Simulation summary

Calculations on the reaction MoCl5 → MoCl4* + Cl* (dissociative adsorption) on bare HfO2(-111) slab of the monoclinic polymorph (1.31 nm² simulation cell) with r²SCAN+rVV10 (remark: this method missed its lab check on barriers; the product has a lower form) yield a reverse activation barrier E_a(rev) of 0.55 eV. Calculations on the etch step (*O)2HfF2 + H2O(g) → (*O)HfF2(OH) + *OH (H2O breaking the Hf-O back bond; once the site has reacted with 1 HF; Hf in place of the reacting Si atom; the site also has a dative bond to *OH) on α-cristobalite SiO2(101) with 4.9 single silanols per nm² (1.63 nm² cell) with rev-vdW-DF2//r²SCAN+rVV10 (remark: r2SCAN+rVV10 missed its lab check on barriers) yield a backward barrier of 0.04 eV. Calculations on the etch step (*Si)Si(OH)3 + H2O(g) + H2O(g) → *SiH + H2O(g) + Si(OH)4(g) (H2O breaking the last Si-Si back bond, with a second H2O as the proton's relay; once the site has reacted with 2 H2O) on Si(110), with one H on each top Si atom (1.25 nm² cell) with HSE06-D3(BJ)//r²SCAN+rVV10 (remark: r2SCAN+rVV10 missed its lab check on barriers; a lower path may exist; in some methods the barrier is that of a needless saddle; may include the relief of strain in an etched pit; the relay never takes the proton) yield an energy barrier for the reverse reaction, starting from an intermediate of 3.45 eV.